According to r2SCAN+rVV10 shifted to the HSE06 gap, SrYbI2F2 (P4mm, No. 99) has a refractive index at 589 nm (across c) of 1.92 and a refractive index at 589 nm (along c) of 1.85.

At the r2SCAN level, Li6Np2O7 (P-1) shows a hole mass (along b) of 12 m_e.

According to r2SCAN+rVV10, C14H22I2N2O4PtS2 (P-1, No. 2) has a mean Bader charge (N) of -1.28 e, a mean Bader charge (H) of 0.14 e, a mean Bader charge (Pt) of 0.38 e, a mean Bader charge (C) of 0.17 e, a mean Bader charge (O) of -1.29 e and a mean Bader charge (S) of 1.24 e.

According to r2SCAN, Ca3IrAg2 (Cmmm, No. 65) has a plasma frequency of 3.96 eV, a rms Fermi velocity of 6.57 ×10⁵ m/s, a resistivity times mean free path of 21.8 ×10⁻¹⁶ Ω m², a lowest plasma frequency of 3.84 eV, a highest plasma frequency of 4.12 eV and a resistivity times mean free path along best axis of 21.4 ×10⁻¹⁶ Ω m².